Computed values

Formula; Space group; Case; Method; Remark; Result
Al2 Au1 Cu1 O4; P-6m2, hexagonal; (1,1) superlattice; GAM; -; "mean electronic relative permittivity 5.949; long-wavelength refractive index (mean over directions) 2.439"
NaAgLiRhH6; P3m1; -; LDA; -; "mean electronic relative permittivity 4.351; long-wavelength refractive index (mean over directions) 2.086; birefringence (extraordinary less ordinary index) -0.378"
Au2 Cs1 K2 P2 Rb1; Pm, monoclinic; -; r²SCAN; doubtful; "mean electronic relative permittivity 6.051; long-wavelength refractive index (mean over directions) 2.460"
LuWN3; R3c; -; LDA; -; "mean electronic relative permittivity 12.42; long-wavelength refractive index (mean over directions) 3.524"